Relaxed structures from a DFT study of Co at the coincidence interface of Cu(111) with Al-terminated wurtzite AlN(0001)

They can include metastable forms and reference structures, such as a clean host or a free molecule. Learned potentials proposed many of the starting structures, and made any amorphous part.

A periodic cell (Al36CoCu90N36, net moment 1.8 μB), relaxed in r2SCAN with the first 31 atoms held:
163
Lattice="8.849 2.1896 0 -6.3207 6.5687 0 0 0 24.834" pbc="T T T"
Al -0.415 1.695 21.163
Al 2.532 2.424 21.188
Al 5.483 3.158 21.188
Al -2.521 3.887 21.188
Al 0.422 4.62 21.188
Al 3.372 5.347 21.188
Al -4.635 6.074 21.163
Al -1.684 6.802 21.188
Al 1.267 7.54 21.163
N 2.532 8.752 21.696
N -2.098 2.185 21.773
N 0.848 2.913 21.769
N 1.684 5.836 21.773
N 4.638 6.561 21.769
N -3.369 7.286 21.773
N -0.419 8.024 21.769
N 3.796 3.643 21.854
N -1.261 5.103 21.875
Cu 6.308 2.039 23.657
Cu -1.423 2.164 23.677
Cu 3.806 2.225 23.672
Cu 1.15 2.269 23.657
Cu 2.563 4.343 23.672
Cu 5.019 4.361 23.672
Cu 1.365 6.432 23.677
Cu 3.929 6.621 23.657
Cu -3.725 6.712 23.677
Cu 2.532 8.752 23.653
Cu -0.07 4.348 23.751
Cu -2.51 4.449 23.751
Cu -1.202 6.512 23.751
Cu 5.051 1.447 0.903
Cu -0.009 1.455 0.86
Cu 2.511 1.49 0.886
Cu -1.263 3.623 0.94
Cu 3.805 3.645 0.907
Cu 6.319 3.6 0.886
Cu 1.278 3.664 0.903
Cu 0.037 5.836 0.94
Cu 2.585 5.842 0.884
Cu 5.085 5.822 0.903
Cu -5.033 5.853 0.859
Cu -2.529 5.854 0.94
Cu 1.288 8.005 0.86
Cu 1.283 0.721 2.956
Cu -2.511 2.903 2.98
Cu 0.025 2.909 2.975
Cu 2.549 2.913 2.972
Cu 5.076 2.911 2.97
Cu 7.608 2.91 2.955
Cu -3.775 5.098 2.975
Cu -1.243 5.101 2.991
Cu 1.293 5.103 2.98
Cu 3.814 5.101 2.971
Cu -2.512 7.296 2.981
Cu 0.021 7.297 2.974
Cu 2.551 7.293 2.954
Cu -1.239 2.185 5.036
Cu 1.293 2.179 5.031
Cu 3.823 2.18 5.034
Cu 6.348 2.185 5.03
Cu -2.502 4.371 5.05
Cu 2.553 4.365 5.036
Cu 5.078 4.371 5.035
Cu -6.294 6.56 5.02
Cu -3.762 6.559 5.032
Cu -1.234 6.559 5.049
Cu 1.288 6.556 5.034
Cu 3.815 6.557 5.03
Cu 0.026 4.367 5.052
Cu 0.03 1.457 7.088
Cu 2.567 1.453 7.092
Cu 5.089 1.452 7.104
Cu -1.233 3.645 7.135
Cu 1.296 3.639 7.113
Cu 3.823 3.639 7.095
Cu 6.346 3.648 7.094
Cu -5.02 5.826 7.082
Cu -2.488 5.829 7.124
Cu 0.031 5.823 7.129
Cu 2.556 5.819 7.095
Cu 5.088 5.828 7.106
Cu 1.292 8.017 7.083
Cu 1.312 0.717 9.117
Cu 7.616 2.918 9.122
Cu 2.558 7.278 9.115
Cu -2.492 2.908 9.185
Cu 0.051 2.921 9.188
Cu 2.577 2.91 9.159
Cu 5.085 2.919 9.158
Cu -3.751 5.084 9.159
Cu -1.22 5.098 9.246
Cu 1.297 5.093 9.198
Cu 3.826 5.086 9.154
Cu -2.49 7.293 9.175
Cu 0.021 7.297 9.162
Cu -6.275 6.559 11.125
Cu 1.336 2.142 11.212
Cu -1.186 2.18 11.233
Cu 6.376 2.205 11.206
Cu -3.756 6.525 11.211
Cu 1.292 6.593 11.218
Cu 3.809 6.557 11.193
Cu 3.841 2.183 11.286
Cu -2.484 4.352 11.329
Cu 2.568 4.369 11.284
Cu 5.102 4.379 11.285
Cu -1.235 6.586 11.327
Co 0.08 4.378 11.414
Al 2.951 0.739 13.591
Al 0.821 2.896 13.584
Al 3.787 3.637 13.576
Al 6.718 4.377 13.593
Al -1.288 5.103 13.592
Al 1.689 5.81 13.585
Al 4.635 6.565 13.594
Al -0.43 8.01 13.592
Al 2.515 8.743 13.615
N -0.443 1.688 14.246
N 2.515 2.43 14.245
N 5.47 3.148 14.245
N 0.407 4.606 14.218
N 3.371 5.342 14.243
N -4.637 6.081 14.241
N 1.257 7.516 14.241
N -2.541 3.887 14.258
N -1.694 6.804 14.252
Al 2.523 2.425 16.146
Al 5.472 3.154 16.148
Al 0.414 4.609 16.138
Al 3.367 5.341 16.146
Al 1.258 7.527 16.149
Al -0.432 1.693 16.151
Al -2.537 3.885 16.155
Al -4.637 6.075 16.15
Al -1.689 6.805 16.152
N 0.837 2.911 16.759
N 3.788 3.64 16.762
N 6.733 4.372 16.766
N -1.267 5.1 16.76
N 1.678 5.821 16.757
N 4.628 6.559 16.766
N -3.373 7.293 16.765
N -0.427 8.021 16.764
N 2.523 8.747 16.755
Al 0.843 2.913 18.664
Al 3.791 3.641 18.659
Al 6.739 4.374 18.667
Al -1.264 5.101 18.66
Al 1.681 5.827 18.663
Al 4.633 6.559 18.668
Al -3.369 7.291 18.666
Al -0.424 8.022 18.667
Al 2.527 8.75 18.661
N -0.423 1.699 19.258
N 2.533 2.428 19.283
N 5.472 3.159 19.284
N -2.526 3.891 19.285
N 0.415 4.615 19.285
N 3.368 5.338 19.283
N -4.632 6.074 19.259
N -1.683 6.799 19.285
N 1.26 7.53 19.258

A periodic cell (Al36CoCu90N36, net moment 1.7 μB), relaxed in r2SCAN with the first 31 atoms held:
163
Lattice="8.849 2.1896 0 -6.3207 6.5687 0 0 0 24.834" pbc="T T T"
Al -0.415 1.695 21.163
Al 2.532 2.424 21.188
Al 5.483 3.158 21.188
Al -2.521 3.887 21.188
Al 0.422 4.62 21.188
Al 3.372 5.347 21.188
Al -4.635 6.074 21.163
Al -1.684 6.802 21.188
Al 1.267 7.54 21.163
N 2.532 8.752 21.696
N -2.098 2.185 21.773
N 0.848 2.913 21.769
N 1.684 5.836 21.773
N 4.638 6.561 21.769
N -3.369 7.286 21.773
N -0.419 8.024 21.769
N 3.796 3.643 21.854
N -1.261 5.103 21.875
Cu 6.308 2.039 23.657
Cu -1.423 2.164 23.677
Cu 3.806 2.225 23.672
Cu 1.15 2.269 23.657
Cu 2.563 4.343 23.672
Cu 5.019 4.361 23.672
Cu 1.365 6.432 23.677
Cu 3.929 6.621 23.657
Cu -3.725 6.712 23.677
Cu 2.532 8.752 23.653
Cu -0.07 4.348 23.751
Cu -2.51 4.449 23.751
Cu -1.202 6.512 23.751
Cu -0.018 1.46 0.858
Cu 2.503 1.494 0.883
Cu 5.044 1.451 0.902
Cu -1.27 3.628 0.938
Cu 3.797 3.649 0.906
Cu 6.31 3.605 0.884
Cu 1.27 3.669 0.901
Cu 0.029 5.84 0.939
Cu 2.578 5.847 0.883
Cu 5.076 5.827 0.901
Cu -5.042 5.857 0.857
Cu -2.538 5.859 0.938
Cu 1.28 8.01 0.858
Cu 1.266 0.73 2.95
Cu -2.527 2.913 2.975
Cu 0.009 2.918 2.972
Cu 2.532 2.922 2.968
Cu 5.06 2.92 2.968
Cu 7.591 2.918 2.951
Cu -3.792 5.107 2.971
Cu -1.259 5.11 2.986
Cu 1.277 5.111 2.977
Cu 3.798 5.11 2.968
Cu -2.529 7.307 2.976
Cu 0.005 7.305 2.97
Cu 2.534 7.302 2.951
Cu 0.003 0.005 5.013
Cu -1.264 2.197 5.028
Cu 1.269 2.191 5.025
Cu 3.798 2.196 5.03
Cu 6.323 2.197 5.024
Cu -2.527 4.384 5.043
Cu 0.002 4.38 5.044
Cu 2.53 4.378 5.032
Cu 5.055 4.386 5.029
Cu -3.786 6.574 5.026
Cu -1.26 6.573 5.043
Cu 1.264 6.569 5.027
Cu 3.791 6.571 5.025
Cu -0.002 1.472 7.079
Cu 2.538 1.471 7.088
Cu 5.056 1.47 7.097
Cu -1.268 3.66 7.119
Cu 1.266 3.654 7.103
Cu 3.794 3.66 7.093
Cu 6.313 3.663 7.087
Cu -5.049 5.846 7.076
Cu -2.522 5.846 7.117
Cu -0.001 5.84 7.116
Cu 2.527 5.838 7.086
Cu 5.055 5.846 7.101
Cu 1.261 8.035 7.074
Cu 1.274 0.744 9.113
Cu 7.574 2.936 9.117
Cu -0.019 7.316 9.149
Cu 2.525 7.305 9.106
Cu -2.536 2.93 9.171
Cu 0.008 2.937 9.16
Cu 2.541 2.932 9.153
Cu 5.046 2.939 9.155
Cu -3.79 5.107 9.159
Cu -1.262 5.119 9.222
Cu 1.266 5.117 9.177
Cu 3.784 5.113 9.158
Cu -2.529 7.311 9.174
Cu -0.002 0.012 11.121
Cu -1.245 2.203 11.209
Cu 1.277 2.181 11.197
Cu 6.327 2.218 11.209
Cu -3.807 6.558 11.216
Co 1.257 6.611 11.187
Cu 3.762 6.586 11.206
Cu 3.794 2.192 11.281
Cu -2.536 4.377 11.319
Cu 0.02 4.391 11.333
Cu 2.52 4.39 11.284
Cu 5.053 4.398 11.278
Cu -1.268 6.589 11.327
Al 0.831 2.909 13.596
Al 3.794 3.633 13.579
Al -4.205 4.37 13.595
Al 6.722 4.363 13.593
Al -1.261 5.096 13.603
Al 1.69 5.803 13.577
Al -3.357 7.3 13.599
Al -0.413 7.991 13.593
Al 2.53 8.729 13.614
N -0.431 1.683 14.235
N 2.523 2.425 14.245
N 5.477 3.134 14.242
N -2.527 3.879 14.249
N 3.38 5.337 14.242
N -4.624 6.075 14.245
N 0.418 4.604 14.257
N -1.684 6.794 14.258
N 1.27 7.511 14.252
Al -0.423 1.689 16.147
Al 2.53 2.421 16.149
Al 5.479 3.147 16.146
Al 3.373 5.338 16.145
Al -2.528 3.881 16.152
Al 0.423 4.607 16.155
Al -4.629 6.071 16.152
Al -1.682 6.799 16.157
Al 1.267 7.522 16.154
N 0.844 2.904 16.765
N 3.795 3.636 16.762
N 6.74 4.367 16.762
N -1.263 5.095 16.768
N 1.689 5.819 16.768
N 4.636 6.554 16.765
N -3.366 7.289 16.766
N -0.419 8.016 16.768
N 2.531 8.745 16.756
Al 0.847 2.91 18.667
Al 3.795 3.639 18.659
Al 6.743 4.372 18.665
Al -1.262 5.099 18.664
Al 1.687 5.825 18.668
Al 4.637 6.556 18.667
Al -3.365 7.289 18.667
Al -0.421 8.02 18.668
Al 2.531 8.748 18.661
N -0.42 1.697 19.259
N 2.537 2.426 19.284
N 5.475 3.157 19.284
N -2.523 3.887 19.286
N 0.418 4.612 19.287
N 3.373 5.336 19.285
N -4.629 6.071 19.259
N -1.68 6.797 19.287
N 1.264 7.529 19.26

A periodic cell (Al36CoCu90N36, net moment 1.8 μB), relaxed in r2SCAN with the first 31 atoms held:
163
Lattice="8.849 2.1896 0 -6.3207 6.5687 0 0 0 24.834" pbc="T T T"
Al -0.415 1.695 21.163
Al 2.532 2.424 21.188
Al 5.483 3.158 21.188
Al -2.521 3.887 21.188
Al 0.422 4.62 21.188
Al 3.372 5.347 21.188
Al -4.635 6.074 21.163
Al -1.684 6.802 21.188
Al 1.267 7.54 21.163
N 2.532 8.752 21.696
N -2.098 2.185 21.773
N 0.848 2.913 21.769
N 1.684 5.836 21.773
N 4.638 6.561 21.769
N -3.369 7.286 21.773
N -0.419 8.024 21.769
N 3.796 3.643 21.854
N -1.261 5.103 21.875
Cu 6.308 2.039 23.657
Cu -1.423 2.164 23.677
Cu 3.806 2.225 23.672
Cu 1.15 2.269 23.657
Cu 2.563 4.343 23.672
Cu 5.019 4.361 23.672
Cu 1.365 6.432 23.677
Cu 3.929 6.621 23.657
Cu -3.725 6.712 23.677
Cu 2.532 8.752 23.653
Cu -0.07 4.348 23.751
Cu -2.51 4.449 23.751
Cu -1.202 6.512 23.751
Cu -0.027 1.447 0.858
Cu 5.034 1.439 0.902
Cu 2.493 1.482 0.884
Cu -1.279 3.615 0.937
Cu 3.788 3.637 0.907
Cu 6.301 3.593 0.883
Cu 1.262 3.656 0.901
Cu -5.051 5.845 0.858
Cu -2.548 5.848 0.938
Cu 0.019 5.828 0.939
Cu 2.569 5.834 0.884
Cu 5.068 5.816 0.9
Cu 1.27 7.997 0.857
Cu 1.248 0.706 2.952
Cu -2.544 2.888 2.974
Cu -0.009 2.893 2.97
Cu 2.515 2.898 2.969
Cu 5.043 2.896 2.969
Cu 7.573 2.894 2.952
Cu -3.81 5.083 2.971
Cu -1.279 5.086 2.986
Cu 1.259 5.087 2.976
Cu 3.781 5.087 2.968
Cu -2.547 7.282 2.978
Cu -0.013 7.281 2.971
Cu 2.516 7.278 2.95
Cu -1.289 2.161 5.028
Cu 1.244 2.155 5.024
Cu 3.772 2.159 5.03
Cu 6.297 2.161 5.027
Cu -2.554 4.349 5.044
Cu -0.026 4.345 5.04
Cu 2.504 4.344 5.028
Cu 5.03 4.351 5.03
Cu -3.813 6.537 5.03
Cu -1.287 6.538 5.045
Cu 1.239 6.533 5.029
Cu 3.765 6.537 5.027
Cu 2.505 8.726 5.015
Cu -0.035 1.424 7.079
Cu 2.503 1.422 7.089
Cu 5.02 1.423 7.102
Cu -1.302 3.615 7.117
Cu 1.23 3.609 7.094
Cu 3.758 3.612 7.087
Cu 6.279 3.616 7.088
Cu -5.085 5.798 7.083
Cu -2.557 5.799 7.121
Cu -0.036 5.794 7.114
Cu 2.494 5.79 7.088
Cu 5.02 5.799 7.104
Cu 1.227 7.985 7.077
Cu 1.232 0.683 9.12
Cu 2.491 2.879 9.145
Cu 7.537 2.879 9.113
Cu 2.479 7.24 9.114
Cu -2.574 2.874 9.172
Cu -0.033 2.881 9.155
Cu 4.999 2.883 9.155
Cu -3.837 5.046 9.166
Cu 3.746 5.048 9.159
Cu -1.307 5.063 9.219
Cu 1.22 5.06 9.165
Cu -2.577 7.252 9.183
Cu -0.06 7.257 9.155
Cu 2.475 8.694 11.122
Cu -1.29 2.13 11.205
Cu 1.225 2.104 11.201
Cu 6.277 2.158 11.19
Cu -3.86 6.476 11.235
Cu 1.199 6.526 11.206
Cu 3.71 6.501 11.212
Co 3.741 2.114 11.271
Cu -2.577 4.316 11.33
Cu -0.037 4.318 11.316
Cu 2.467 4.306 11.277
Cu 5.02 4.336 11.281
Cu -1.318 6.53 11.33
Al 2.986 0.751 13.583
Al 0.853 2.923 13.591
Al 3.806 3.643 13.581
Al -4.193 4.39 13.591
Al 6.733 4.381 13.599
Al -1.25 5.107 13.601
Al 1.708 5.82 13.591
Al -6.307 6.571 13.614
Al -0.416 8.017 13.595
N -0.418 1.707 14.239
N 3.394 5.353 14.24
N -4.611 6.096 14.236
N 1.278 7.532 14.236
N 2.537 2.439 14.254
N 5.488 3.156 14.253
N -2.517 3.895 14.252
N 0.434 4.619 14.25
N -1.668 6.805 14.261
Al -0.414 1.704 16.149
Al 3.383 5.35 16.145
Al -4.619 6.084 16.147
Al 1.273 7.535 16.147
Al 2.54 2.431 16.152
Al 5.487 3.16 16.152
Al -2.52 3.892 16.154
Al 0.432 4.617 16.152
Al -1.673 6.809 16.157
N -2.101 2.19 16.765
N 0.854 2.916 16.766
N 3.802 3.649 16.765
N -4.205 4.378 16.763
N -1.253 5.105 16.768
N 1.696 5.832 16.762
N -6.311 6.566 16.751
N -3.357 7.299 16.768
N -0.411 8.027 16.767
Al -2.101 2.189 18.667
Al 0.852 2.916 18.668
Al 3.8 3.646 18.661
Al -4.208 4.373 18.666
Al -1.257 5.104 18.664
Al 1.691 5.832 18.665
Al -6.314 6.565 18.659
Al -3.361 7.294 18.668
Al -0.416 8.026 18.668
N -0.415 1.702 19.259
N 2.542 2.432 19.285
N 5.48 3.163 19.284
N -2.519 3.894 19.286
N 0.423 4.618 19.286
N 3.377 5.342 19.284
N -4.625 6.077 19.259
N -1.676 6.803 19.287
N 1.269 7.535 19.259

A periodic cell (Al36CoCu90N36, net moment 1.8 μB), relaxed in r2SCAN with the first 31 atoms held:
163
Lattice="8.849 2.1896 0 -6.3207 6.5687 0 0 0 24.834" pbc="T T T"
Al -0.415 1.695 21.163
Al 2.532 2.424 21.188
Al 5.483 3.158 21.188
Al -2.521 3.887 21.188
Al 0.422 4.62 21.188
Al 3.372 5.347 21.188
Al -4.635 6.074 21.163
Al -1.684 6.802 21.188
Al 1.267 7.54 21.163
N 2.532 8.752 21.696
N -2.098 2.185 21.773
N 0.848 2.913 21.769
N 1.684 5.836 21.773
N 4.638 6.561 21.769
N -3.369 7.286 21.773
N -0.419 8.024 21.769
N 3.796 3.643 21.854
N -1.261 5.103 21.875
Cu 6.308 2.039 23.657
Cu -1.423 2.164 23.677
Cu 3.806 2.225 23.672
Cu 1.15 2.269 23.657
Cu 2.563 4.343 23.672
Cu 5.019 4.361 23.672
Cu 1.365 6.432 23.677
Cu 3.929 6.621 23.657
Cu -3.725 6.712 23.677
Cu 2.532 8.752 23.653
Cu -0.07 4.348 23.751
Cu -2.51 4.449 23.751
Cu -1.202 6.512 23.751
Cu -0.017 1.449 0.858
Cu 5.044 1.442 0.902
Cu 2.503 1.484 0.884
Cu -1.27 3.617 0.938
Cu 3.797 3.639 0.906
Cu 6.311 3.595 0.884
Cu 1.271 3.658 0.901
Cu -5.041 5.848 0.858
Cu -2.537 5.849 0.938
Cu 0.029 5.83 0.939
Cu 2.579 5.837 0.883
Cu 5.078 5.817 0.901
Cu 1.28 7.999 0.858
Cu 1.268 0.71 2.953
Cu -2.525 2.892 2.977
Cu 0.011 2.897 2.971
Cu 2.534 2.901 2.968
Cu 5.061 2.9 2.968
Cu 7.593 2.898 2.952
Cu -3.789 5.087 2.97
Cu -1.258 5.09 2.987
Cu 1.279 5.091 2.976
Cu 3.801 5.089 2.968
Cu -2.526 7.286 2.977
Cu 0.006 7.285 2.971
Cu 2.536 7.282 2.952
Cu -1.26 2.167 5.03
Cu 1.272 2.162 5.026
Cu 3.801 2.165 5.03
Cu 6.325 2.168 5.026
Cu 2.533 4.348 5.029
Cu -2.524 4.356 5.045
Cu 0.005 4.351 5.044
Cu 5.059 4.356 5.032
Cu -3.783 6.544 5.029
Cu -1.256 6.543 5.045
Cu 1.267 6.54 5.027
Cu 3.795 6.542 5.024
Cu 2.533 8.734 5.015
Cu 0.003 1.431 7.082
Cu 2.541 1.432 7.089
Cu 5.06 1.431 7.1
Cu -1.264 3.622 7.122
Cu 1.269 3.614 7.101
Cu 3.797 3.617 7.091
Cu 6.318 3.626 7.09
Cu -5.047 5.806 7.079
Cu -2.516 5.809 7.119
Cu 0.005 5.802 7.117
Cu 2.531 5.798 7.084
Cu 5.058 5.809 7.103
Cu 1.264 7.995 7.077
Cu 1.278 0.695 9.118
Cu 7.582 2.891 9.115
Co 2.527 7.25 9.12
Cu -2.529 2.883 9.179
Cu 0.013 2.891 9.165
Cu 2.543 2.884 9.157
Cu 5.05 2.891 9.155
Cu -3.784 5.063 9.16
Cu -1.261 5.073 9.222
Cu 1.269 5.064 9.17
Cu 3.793 5.059 9.152
Cu -2.523 7.268 9.178
Cu -0.012 7.266 9.156
Cu 2.532 8.721 11.124
Cu -1.237 2.146 11.22
Cu 1.281 2.125 11.213
Cu 6.34 2.168 11.194
Cu -3.802 6.506 11.219
Cu 1.251 6.544 11.203
Cu 3.778 6.524 11.195
Cu 3.804 2.145 11.288
Cu -2.532 4.327 11.331
Cu 0.014 4.337 11.326
Cu 2.524 4.337 11.276
Cu 5.061 4.344 11.284
Cu -1.266 6.541 11.327
Al 0.001 0.003 13.616
Al 2.962 0.743 13.59
Al 0.833 2.919 13.596
Al 3.791 3.644 13.576
Al -4.203 4.383 13.591
Al 6.721 4.377 13.597
Al -1.262 5.105 13.599
Al 1.693 5.815 13.594
Al -0.421 8.012 13.59
N -0.434 1.705 14.247
N 2.523 2.435 14.247
N 5.474 3.15 14.245
N 3.38 5.35 14.243
N -4.627 6.087 14.241
N 1.269 7.528 14.237
N -2.527 3.892 14.252
N 0.42 4.616 14.254
N -1.683 6.806 14.252
Al 2.53 2.429 16.149
Al 5.477 3.157 16.148
Al 3.373 5.347 16.147
Al -4.63 6.08 16.15
Al 1.266 7.533 16.148
Al -0.424 1.702 16.154
Al -2.529 3.89 16.154
Al 0.422 4.615 16.155
Al -1.682 6.808 16.153
N 0.846 2.914 16.767
N 3.793 3.645 16.763
N 6.738 4.376 16.766
N -1.263 5.104 16.767
N 1.688 5.83 16.764
N 4.636 6.564 16.765
N -3.366 7.297 16.765
N -0.42 8.025 16.764
N 2.53 8.753 16.754
Al 0.848 2.915 18.669
Al 3.795 3.644 18.66
Al 6.742 4.377 18.667
Al -1.262 5.104 18.663
Al 1.686 5.831 18.666
Al 4.637 6.561 18.667
Al -3.365 7.293 18.666
Al -0.421 8.025 18.667
Al 2.531 8.753 18.66
N -0.42 1.702 19.259
N 2.537 2.43 19.284
N 5.475 3.161 19.284
N -2.523 3.893 19.286
N 0.418 4.617 19.286
N 3.373 5.341 19.284
N -4.629 6.076 19.259
N -1.68 6.802 19.286
N 1.264 7.534 19.259

A periodic cell (Al36CoCu90N36, net moment 1.8 μB), relaxed in r2SCAN with the first 31 atoms held:
163
Lattice="8.849 2.1896 0 -6.3207 6.5687 0 0 0 24.834" pbc="T T T"
Al -0.415 1.695 21.163
Al 2.532 2.424 21.188
Al 5.483 3.158 21.188
Al -2.521 3.887 21.188
Al 0.422 4.62 21.188
Al 3.372 5.347 21.188
Al -4.635 6.074 21.163
Al -1.684 6.802 21.188
Al 1.267 7.54 21.163
N 2.532 8.752 21.696
N -2.098 2.185 21.773
N 0.848 2.913 21.769
N 1.684 5.836 21.773
N 4.638 6.561 21.769
N -3.369 7.286 21.773
N -0.419 8.024 21.769
N 3.796 3.643 21.854
N -1.261 5.103 21.875
Cu 6.308 2.039 23.657
Cu -1.423 2.164 23.677
Cu 3.806 2.225 23.672
Cu 1.15 2.269 23.657
Cu 2.563 4.343 23.672
Cu 5.019 4.361 23.672
Cu 1.365 6.432 23.677
Cu 3.929 6.621 23.657
Cu -3.725 6.712 23.677
Cu 2.532 8.752 23.653
Cu -0.07 4.348 23.751
Cu -2.51 4.449 23.751
Cu -1.202 6.512 23.751
Cu -0.01 1.444 0.859
Cu 5.05 1.438 0.902
Cu 2.51 1.479 0.885
Cu -1.264 3.612 0.937
Cu 3.804 3.634 0.905
Cu 6.317 3.59 0.884
Cu 1.277 3.654 0.901
Cu -5.035 5.843 0.857
Cu -2.53 5.845 0.939
Cu 0.035 5.825 0.938
Cu 2.584 5.833 0.883
Cu 5.084 5.812 0.9
Cu 1.287 7.994 0.857
Cu 1.28 0.7 2.953
Cu -2.513 2.883 2.975
Cu 0.022 2.889 2.971
Cu 2.546 2.893 2.968
Cu 5.074 2.892 2.969
Cu 7.605 2.889 2.951
Cu -3.778 5.077 2.97
Cu -1.246 5.08 2.987
Cu 1.29 5.083 2.976
Cu 3.812 5.081 2.967
Cu -2.514 7.277 2.978
Cu 0.018 7.276 2.97
Cu 2.548 7.273 2.952
Cu 1.29 2.148 5.023
Cu -1.243 2.154 5.029
Cu 3.819 2.152 5.029
Cu 6.343 2.154 5.025
Cu -2.507 4.341 5.045
Cu 0.022 4.338 5.044
Cu 2.55 4.335 5.029
Cu 5.076 4.344 5.031
Cu -3.766 6.529 5.027
Cu -1.239 6.53 5.044
Cu 1.284 6.527 5.028
Cu 3.812 6.528 5.025
Cu 2.55 8.72 5.016
Cu 0.027 1.417 7.081
Cu 2.564 1.412 7.084
Cu 5.083 1.413 7.099
Cu -1.241 3.603 7.123
Cu 1.291 3.597 7.099
Cu 3.82 3.601 7.087
Cu 6.342 3.607 7.09
Cu -5.025 5.787 7.077
Cu -2.496 5.791 7.118
Cu 0.026 5.783 7.117
Cu 2.554 5.781 7.084
Cu 5.083 5.79 7.104
Cu 1.287 7.979 7.077
Cu 1.307 0.668 9.112
Cu 2.573 2.861 9.147
Cu 5.083 2.87 9.148
Cu 7.616 2.872 9.118
Cu 2.551 7.228 9.109
Cu -2.5 2.86 9.184
Cu 0.045 2.87 9.173
Cu -3.761 5.037 9.162
Cu 1.296 5.041 9.169
Cu 3.819 5.037 9.151
Cu -1.237 5.053 9.216
Cu -2.5 7.244 9.177
Cu 0.017 7.246 9.151
Cu 2.568 8.684 11.122
Cu -1.198 2.115 11.236
Co 1.312 2.088 11.206
Cu 6.368 2.144 11.19
Cu -3.769 6.471 11.23
Cu 1.28 6.517 11.196
Cu 3.797 6.496 11.199
Cu 3.834 2.128 11.276
Cu -2.503 4.298 11.331
Cu 0.035 4.312 11.324
Cu 2.545 4.308 11.275
Cu 5.09 4.319 11.28
Cu -1.234 6.52 11.31
Al -0.003 0.014 13.612
Al 2.943 0.755 13.595
Al 0.817 2.921 13.585
Al 3.779 3.647 13.577
Al -4.21 4.393 13.598
Al 6.714 4.384 13.6
Al -1.269 5.113 13.595
Al 1.689 5.825 13.596
Al -0.429 8.021 13.591
N 5.463 3.157 14.243
N 0.413 4.625 14.249
N 3.375 5.356 14.243
N -4.635 6.093 14.248
N -1.695 6.815 14.245
N 1.263 7.538 14.235
N -0.446 1.709 14.254
N 2.511 2.445 14.254
N -2.533 3.9 14.252
Al 5.471 3.163 16.147
Al 3.369 5.351 16.147
Al -1.689 6.814 16.149
Al 1.261 7.54 16.146
Al -0.431 1.706 16.156
Al 2.521 2.435 16.152
Al -2.534 3.895 16.154
Al 0.417 4.62 16.151
Al -4.636 6.085 16.154
N 2.95 0.733 16.766
N 5.895 1.46 16.762
N 8.845 2.189 16.757
N 0.838 2.92 16.769
N 3.787 3.65 16.764
N 6.731 4.381 16.767
N -1.268 5.11 16.765
N 1.683 5.835 16.762
N 4.631 6.567 16.766
Al 5.897 1.458 18.666
Al 0.844 2.918 18.669
Al 3.791 3.647 18.66
Al 6.739 4.379 18.668
Al -1.265 5.107 18.662
Al 1.683 5.834 18.665
Al 4.634 6.563 18.668
Al -3.368 7.296 18.667
Al 2.527 8.755 18.662
N -0.423 1.704 19.26
N 2.534 2.433 19.285
N 5.472 3.163 19.285
N -2.526 3.895 19.286
N 0.415 4.621 19.286
N 3.369 5.343 19.284
N -4.631 6.078 19.259
N -1.683 6.804 19.286
N 1.26 7.536 19.259
